DFT results

C4H18B2P2 (space group P2_1/c) by r2SCAN+rVV10 => calculated E_gap 5.96 eV
Ba3CrO6 (space group Cmc2_1) by HSE06 => calculated E_gap 1.86 eV
Mg3FeO4 (space group C2/m) by HSE06 => calculated E_gap 3.53 eV
Na3Ce3ThS8 (space group R-3m) by r2SCAN+rVV10 => calculated E_gap 0.91 eV
VP4O12 (space group P2_1) by HSE06 => calculated E_gap 3.08 eV
NiTi(PO4)2 (space group P21/m) by r2SCAN+U => calculated E_gap 3.11 eV
K3ScNp2Te6 (space group C2/m) by r2SCAN+rVV10 => calculated E_gap 1.03 eV
BaAl2Si2 (space group P-3m1) by HSE06 => calculated E_gap 0.00 eV
ZnV2O2F8 (space group P-1) by HSE06 => calculated E_gap 5.33 eV
Ba3Bi2F (space group Cmcm) by HSE06 => calculated E_gap 0.00 eV
RaTiF6 (space group R-3m) by HSE06 => calculated E_gap 6.79 eV
Bi2MnPd3O8 (space group P-1) by HSE06 => calculated E_gap 0.00 eV
ZrSnF6 (space group Cmme) by HSE06 => calculated E_gap 5.34 eV
Tl2GeTe3 (space group Pnma) by r2SCAN+rVV10 => calculated E_gap 0.54 eV
Ba2CaIrO6 (space group Fm-3m) by HSE06 => calculated E_gap 1.70 eV
Ba12Sr6Ca (space group R-3) by r²SCAN => calculated E_gap 0.00 eV
La3GdZr4O14 (space group R-3m) by HSE06 => calculated E_gap 5.30 eV
Cu5As (space group Cmme) by r²SCAN => calculated E_gap 0.00 eV
Rb2Cu3CoF12 (space group C2/m) by HSE06 => calculated E_gap 0.13 eV
Bi3Ga5O12 (space group Ia-3d) by r²SCAN => calculated E_gap 3.65 eV
SrY5 (space group Cm) by r²SCAN => calculated E_gap 0.00 eV
Dy5Si3B (space group P63/mcm) by r²SCAN (remark: 4f levels left out) => calculated E_gap 0.00 eV
Na3PdO4 (space group P2/c) by HSE06 => calculated E_gap 0.63 eV
Ba3SrF8 (space group I4/mmm) by HSE06 => calculated E_gap 8.67 eV